Calculated properties

With DFT-PBEsol, we obtain for Sr2Hg4TlIn (R-3m) (-2.4% uniaxial strain along [0001]) an average strain perpendicular to the loading direction of 0.862 %.
Calculations on Mo2V2S5Se3 (P3m1) (-0.8% uniaxial strain along [1-100]) with PBE+D3(BJ) yield an average strain perpendicular to the loading direction of 0.159 %.
Calculations on B2 NiZn (-3.6% uniaxial strain along [001]) with DFT-PBE (remark: doubtful) yield an average strain perpendicular to the loading direction of 1.832 %.
With DFT-PBE, we obtain for Cd4Hg2STe5 (P3m1) (-1% uniaxial strain along [0001]) an average strain perpendicular to the loading direction of 0.289 %.
With DFT-r2SCAN, we obtain for CdZn2S3 (P3m1) (-1.2% uniaxial strain along [1-100]) an average strain perpendicular to the loading direction of 0.376 %.
With DFT-PBEsol, we obtain for GaAl3N4 (P3m1) (-1.6% uniaxial strain along [0001]) an average strain perpendicular to the loading direction of 0.344 %.
With DFT (LDA), we obtain for RhCo3Ni4Al8 (P4/mmm) (+2.4% uniaxial strain along [001]) an average strain perpendicular to the loading direction of -0.991 %.
Calculations on K2PdC2 (P-3m1) (+1.2% uniaxial strain along [0001]) with DFT-PBE yield an average strain perpendicular to the loading direction of -0.246 %.
Calculations on In2GaN2As (P3m1) (-2% uniaxial strain along [0001]) with DFT-PBE yield an average strain perpendicular to the loading direction of 0.581 %.
With DFT-r2SCAN, we obtain for Sn2Si5Ge (P3m1) (-1% uniaxial strain along [11-20]) an average strain perpendicular to the loading direction of 0.201 %.
Calculations on Sc5In2N7 (I4/mmm) (-0.75% uniaxial strain along [001]) with DFT-PBE yield an average strain perpendicular to the loading direction of 0.196 %.
Calculations on GeSi6C6Sn (R3m) (+1% uniaxial strain along [11-20]) with DFT-PBE yield an average strain perpendicular to the loading direction of -0.217 %.
Calculations on IrMn (P4/mmm) (+3% uniaxial strain along [110]) with DFT (LDA) yield an average strain perpendicular to the loading direction of -0.866 %.
With DFT-PBE, we obtain for TiNb2N3 (I4/mmm) (-2% uniaxial strain along [110]) an average strain perpendicular to the loading direction of 0.330 %.
With DFT-PBEsol, we obtain for BaCdAsF (P4/nmm) (+1% uniaxial strain along [001]) an average strain perpendicular to the loading direction of -0.256 %.
With DFT (LDA), we obtain for YAl3O6 (R3) (-3.6% uniaxial strain along [0001]) an average strain perpendicular to the loading direction of 0.728 %.
With DFT-PBE, we obtain for Pb2ZrTiO6 (I4mm) (+1% uniaxial strain along [001]) an average strain perpendicular to the loading direction of -0.225 %.
With rev-vdW-DF2, we obtain for Ge2VSbTe5 (P3m1) (-0.5% uniaxial strain along [11-20]) an average strain perpendicular to the loading direction of 0.153 %.
With DFT-PBEsol, we obtain for hexagonal Gd2O3 (P-3m1) (-3% uniaxial strain along [1-100]) an average strain perpendicular to the loading direction of 1.404 %.
Calculations on Mg2Ni3P (R-3m) (+0.5% uniaxial strain along [0001]) with DFT-PBE yield an average strain perpendicular to the loading direction of -0.129 %.
With DFT-PBEsol, we obtain for Ba3In2O6 (I4/mmm) (+2.4% uniaxial strain along [001]) an average strain perpendicular to the loading direction of -0.549 %.
With DFT-PBEsol, we obtain for LiSrGaP2 (I-4m2) (-2% uniaxial strain along [110]) an average strain perpendicular to the loading direction of 0.603 %.
Calculations on AuPbO2 (P63/mmc) (+1.6% uniaxial strain along [0001]) with DFT-PBE yield an average strain perpendicular to the loading direction of -0.857 %.
With DFT-PBEsol, we obtain for Cd2HgZnS4 (P3m1) (-2% uniaxial strain along [11-20]) an average strain perpendicular to the loading direction of 0.680 %.
Calculations on AlGa3N4 (P3m1) (-0.75% uniaxial strain along [11-20]) with DFT-PBEsol yield an average strain perpendicular to the loading direction of 0.184 %.
With PBE+D3(BJ), we obtain for HfMo2ReS8 (P3m1) (-4.5% uniaxial strain along [0001]) an average strain perpendicular to the loading direction of 0.303 %.
With DFT-PBEsol, we obtain for MgCdZn2O4 (P3m1) (-3% uniaxial strain along [1-100]) an average strain perpendicular to the loading direction of 1.067 %.
Calculations on Ge3Si (P3m1) (+1.2% uniaxial strain along [11-20]) with DFT-PBEsol yield an average strain perpendicular to the loading direction of -0.265 %.
Calculations on L11 PtCu (R-3m) (+1% uniaxial strain along [0001]) with DFT-PBE yield an average strain perpendicular to the loading direction of -0.252 %.
With DFT-PBEsol, we obtain for 2H-SiGe (-2.25% uniaxial strain along [1-100]) an average strain perpendicular to the loading direction of 0.436 %.
Calculations on BiSbTe2 (P3m1) (+2.4% uniaxial strain along [1-100]) with PBE+D3(BJ) yield an average strain perpendicular to the loading direction of -0.757 %.
Calculations on HfNb2V3N6 (P3m1) (-1% uniaxial strain along [11-20]) with DFT-PBE yield an average strain perpendicular to the loading direction of 0.233 %.